monoclinic HfO2, As atom occupying an O lattice site, oxygen site having 4 hafnium neighbours, mean distance 2.20 Å, excess of spin-up over spin-down worth 0 μB at charge +3 and 1 μB at charge +2, charge +2 relaxed to a metastable form by DD-r2SCAN (remark: it has rearranged away from the named sites; one charge is never the lowest (negative U); the host also self-traps holes; such values missed their lab check) → emission FWHM at 0 K for hole capture in charge state +2 0.57 eV